DFT results

HfO4Zr (Pc), Al_Zr-Y_Zr complex, polar orthorhombic phase, Hf and Zr in alternate (001) planes, charge -1, spin 1/2, about C1 symmetry, nucleus: Hf with 7 O at 2.06 to 2.32 Å, 3.58 Å from the atom with the most spin / r2SCAN on HSE06 geometries (remark: this charge is never the stable one; the isotropic part lacks core polarization) / isotropic hyperfine coupling constant of ¹⁷⁷Hf: -5.62 MHz / dipolar ¹⁷⁷Hf hyperfine coupling constant T (A∥ = a_iso + 2T): 0.32 MHz
zincblende AsGa (F-43m), Ga_As-Te_As complex, lowest-energy configuration for each charge state / r²SCAN (remark: the spin is unsure) / relaxation volume in charge state +1 with the Fermi level at the valence band maximum: 18.8 Å^3 / relaxation volume of the defect with charge +1, electron chemical potential at the CBM: 36.5 Å^3 / lower bound over defect orientations of the formation energy change per unit tensile biaxial strain in the (001) plane, charge +1, Fermi level at VBM: -115 meV/% / largest (most positive) strain derivative of the formation energy among defect orientations, (001) biaxial tension, charge state +1, Fermi level at the valence band maximum: -63 meV/% / strain derivative of the defect formation energy for uniaxial stress along [110] (tensile strain positive), charge state +1, E_F at the VBM, minimum over defect orientations: -82 meV/% / max ∂E_form/∂ε for [110] uniaxial stress, tension positive, maximum taken over orientations, charge state q = +1, ε_F = VBM: 22 meV/%